First-principles data

- the reaction CH2CH* → C2H2* + H* on Si-terminated HfSi(210) (axes b < c < a): rev-vdW-DF2 (remark: this method missed its lab check) activation energy from the adsorbed reactant 1.01 eV
- splitting of chemisorbed CHCHCHCHC into adsorbed CCHCHCHC and a hydrogen adatom on Si-terminated Mo₅Si₃(110): rev-vdW-DF2 (remark: this method missed its lab check) activation energy from the adsorbed reactant 0.70 eV
- the reaction Ti(CH3CH(CH3)O)4* → Ti(CH3CH(CH3)O)3(CH3C(CH3)O)* + H* on Si-terminated C54-TiSi2(111) precovered with 3.3 N(CH3)2 per nm², 1.82 nm² cell: optB88-vdW//rev-vdW-DF2 (remark: the same calculation in rev-vdW-DF2 missed its lab check on clean surfaces' barriers) activation energy from the adsorbed reactant 1.74 eV, transition-state energy referenced to the vapor-phase reactant 0.55 eV
- the reaction SiCl4* → SiCl3* + Cl* on Si-terminated ZrSi2(021) (axes c < a < b): r2SCAN+rVV10//rev-vdW-DF2 (remark: the same calculation in rev-vdW-DF2 missed its lab check; DFT didn't follow the whole path) activation energy from the adsorbed reactant 0.36 eV, transition-state energy referenced to the vapor-phase reactant -0.02 eV
- the reaction AlCl2F* → AlCl2* + F* on Al-terminated D023-ZrAl3(110): r2SCAN+rVV10//rev-vdW-DF2 (remark: the same calculation in rev-vdW-DF2 missed its lab check) activation energy from the adsorbed reactant 0.61 eV, transition-state energy referenced to the vapor-phase reactant -1.86 eV
- reaction Hf(N(CH3)2)3Cp(NH)* → Hf(N(CH3)2)2Cp(NH)* + N(CH3)2* on Hf/N-terminated HfN(100): RPBE//rev-vdW-DF2 activation energy from the adsorbed reactant 0.36 eV
- CH₃CH₂OH* dissociation to CH₃CHOH* + H* on F/Ru(0001) with 11.8 F atoms/nm², 1.02 nm² cell: rev-vdW-DF2 (remark: this method missed its lab check on clean surfaces' barriers) activation energy from the adsorbed reactant 1.79 eV
- the reaction CNC(CH3)NC* → CNC(CH2)NC* + H* on Ni(111): optB88-vdW//rev-vdW-DF2 (remark: the same calculation in rev-vdW-DF2 missed its lab check) activation energy from the adsorbed reactant 1.74 eV
- SiH₂I₂(ad) → SiHI₂(ad) + H(ad) on Co/Si-terminated CoSi(100) precovered with CO at 3.4 × 10¹⁴ cm⁻², 1.17 nm² cell: RPBE//rev-vdW-DF2 (remark: an adsorbed state may be short-lived) activation energy from the adsorbed reactant 0.23 eV
- the reaction AlCl3* → AlCl2* + Cl* on Al-terminated RuAl(100) precovered with 14.9 Al per nm², 1.07 nm² cell: RPBE//rev-vdW-DF2 (remark: the layer is metastable) activation energy from the adsorbed reactant 0.27 eV, transition-state energy referenced to the vapor-phase reactant -0.52 eV
- MoO₂(ads) → MoO(ads) + O(ads) on Mo₃Si(110) (Si termination, Si precoverage 14.8 nm⁻²), 1.35 nm² cell: rev-vdW-DF2 (remark: this method missed its lab check on clean surfaces' barriers; the surface itself rearranges; a ligand has nearly left the adsorbed molecule; the layer has a lower arrangement that the search missed; the saddle has no imaginary mode on a rigid slab; a lower path, on which other bonds change too, may exist; the barrier may be too low, as DFT didn't follow the whole path) activation energy from the adsorbed reactant 0.40 eV
- surface reaction CH₃Br(ads) → CH₃(ads) + Br(ads) on ScSi(010) with mixed Sc/Si termination (c < a < b): rev-vdW-DF2 (remark: this method missed its lab check) activation energy from the adsorbed reactant 0.09 eV, transition-state energy referenced to the vapor-phase reactant -0.65 eV
- AlH(CH₃)₂* ⟶ AlH(CH₃)* + CH₃* on Al/Co-terminated CoAl(110) with an Cl areal density of 6.6 atoms per nm², 0.91 nm² cell: r2SCAN+rVV10//rev-vdW-DF2 (remark: the same calculation in rev-vdW-DF2 missed its lab check on clean surfaces' barriers; the barrier may be too high, as the path starts above the reactants' lowest state; the slab's lower magnetic state isn't used; further bonds break past the saddle) activation energy from the adsorbed reactant 0.41 eV, transition-state energy referenced to the vapor-phase reactant -1.85 eV
- CH₂CH(CH)O* → CHCH(CH)O* + H* on Rh(100): rev-vdW-DF2 (remark: this method missed its lab check) activation energy from the adsorbed reactant 0.64 eV
- surface reaction SiH₂Cl₂* → SiH₂Cl* + Cl* on the (110) face of CsCl-type RuSi with mixed Ru–Si termination and 6.2 preadsorbed CO per nm², 0.97 nm² cell: r2SCAN+rVV10//rev-vdW-DF2 (remark: the same calculation in rev-vdW-DF2 missed its lab check on clean surfaces' barriers) activation energy from the adsorbed reactant 1.00 eV, transition-state energy referenced to the vapor-phase reactant -0.30 eV, difference in gas-referenced transition-state energy between the covered and clean surfaces (covered − clean) 0.57 eV
- elementary step BH₂N(C(CH₃)(NCH₃))(CH₃)* → BH₂* + Me-amd* on the (111) surface of copper, Me-amd: N,N'-dimethylacetamidinate: rev-vdW-DF2 (remark: this method missed its lab check; a lower, chelated state may have been missed) activation energy from the adsorbed reactant 1.13 eV